Sr2CoGaO5 (space group P1) / r2SCAN+U / mass density 5.34 g/cc
AgFeCl5 (space group P-1, #2) / r2SCAN+rVV10 / mass density 3.25 g/cc / energy relative to competing phases 10 meV atom⁻¹ / cohesive energy 2.98 eV/atom
GeTa3Se6 (space group P63/mcm) / DFT (r2SCAN) / mass density 8.11 g/cc / energy relative to competing phases 52 meV atom⁻¹ / cohesive energy 5.09 eV/atom / DOS(E_F) 0.30 per eV per atom
CaHg2Tl (space group P4/mmm, #123) / DFT (r2SCAN) / mass density 10.32 g/cc / energy relative to competing phases 39 meV atom⁻¹ / DOS(E_F) 0.48 per eV per atom
FeVO2(OH)2 (space group Fdd2, #43) / r2SCAN+U / mass density 4.35 g/cc
Y6PoO12 (space group R-3, #148) / DFT (r2SCAN) / mass density 5.86 g/cc / energy relative to competing phases -50 meV atom⁻¹ / cohesive energy 6.50 eV/atom
Ba2LaSbO6 (space group Fm-3m, #225) / DFT (r2SCAN) / mass density 6.44 g/cc / energy relative to competing phases 9 meV atom⁻¹ / cohesive energy 5.61 eV/atom
Na2Ca3Ta2O9 (space group R32) / DFT (r2SCAN) / mass density 4.98 g/cc / energy relative to competing phases 98 meV atom⁻¹ / cohesive energy 6.09 eV/atom